Computed values

LDA+U predicts that ramsdellite MnO$_2$ [Pnma] (remark: not the ground state) has a magnetic moment of 1.0 Bohr magnetons per atom.
GGA-PBE gives Hf$_3$N$_5$V$_2$ [R-3m] (+3% [0001] uniaxial strain, lateral dimensions fixed) (remark: doubtful) a magnetic moment of 0.1 Bohr magnetons per atom.
PW91 gives Co$_2$CuNi [Pmm2] ((001)-plane biaxial strain: -3.6%) a magnetic moment of 0.9 Bohr magnetons per atom.
LDA gives Rh2MnSi [Fm-3m] a magnetic moment of 1.1 Bohr magnetons per atom.
GGA-PBE predicts that CoCu [P2/m] has a magnetic moment of 0.8 Bohr magnetons per atom.
PBEsol+U predicts that 1T-Li$_2$MnO$_2$ has a magnetic moment of 1.0 Bohr magnetons per atom.
r²SCAN predicts that BFeW [Fmmm] has a magnetic moment of 0.0 Bohr magnetons per atom.
GGA-PBE predicts that O$_4$TiV [Cmmm] ((100)-plane biaxial strain: +1.6%) has a magnetic moment of 0.2 Bohr magnetons per atom.